Calculated properties

## cleavage of the Si-N bond in Si(OH)2F-NHSiH3 (Si3N4 cluster model) by aqueous HF in the presence of HCl, 1 M pre-complexed etchant, +3 explicit H2O, associative route
DLPNO-CCSD(T)/CBS//B3LYP-D4 plus ωB97M-V/SMD solvation results
remark: this method missed its lab check; the change with temperature is unreliable; ωB97M-V's Si-N barriers are far below those from measured etch rates
log10 of the Eyring rate per bond in s⁻¹ (80 °C, 1 mol/L of preassociated etchant): 6.5

## a shorted capacitor of polar (Pca21) Hf0.5Zr0.5O2 (001) between Mo(110) electrodes, 8 cation planes thick, ordered alloy, bcc Mo strained to fit the film, abrupt single-domain model, polarization counted from cubic fluorite, with 1 O added for each outermost cation at its top interface, polarized toward the top interface
LDA on r2SCAN+rVV10 geometries results
remark: not checked against measurements
shift of the top interface's electron barrier from the stoichiometric interface's: 0.08 eV